When PtSeTe in P3m1 is calculated with GGA-PBEsol (remark: doubtful), the density of states N(E) averaged over approximately E_F ± 0.4 eV is 0.330 states/eV per atom.
We ran PW91 on the gallium aluminum arsenide GaAl5As6 in #12 and found that its density of states N(E) averaged over approximately E_F ± 0.4 eV is 0.277 states/eV per atom.
When the C_i⁰ defect in Ti2CS in #194 (32-atom host supercell) is calculated with GGA-PBEsol, the density of states N(E) averaged over approximately E_F ± 0.4 eV is 0.325 states/eV per atom.
When the Cl_C defect in hafnium tantalum carbide HfTaC2 in #166 (Cl doping level: 25%) is calculated with r2SCAN+rVV10, the density of states N(E) averaged over approximately E_F ± 0.4 eV is 0.426 states/eV per atom.
We ran GGA-PBEsol on the Zn_Pt defect in Pt (sublattice concentration 1/27) and found that its density of states N(E) averaged over approximately E_F ± 0.4 eV is 1.334 states/eV per atom.
When rock-salt TaC is calculated with LDA (remark: doubtful), the density of states N(E) averaged over approximately E_F ± 0.4 eV is 0.312 states/eV per atom.
We ran optB88-vdW on the Hf_Re⁰ defect in hafnium rhenium silicide HfReSi in #157 (27-atom host supercell) and found that its density of states N(E) averaged over approximately E_F ± 0.4 eV is 0.376 states/eV per atom.
We ran r2SCAN+D3(BJ) on Si substituting for N (next to 1 Al and 3 Ga) in Ga4AlN3P2 in R3m (16.7% Si) and found that its density of states N(E) averaged over approximately E_F ± 0.4 eV is 0.078 states/eV per atom.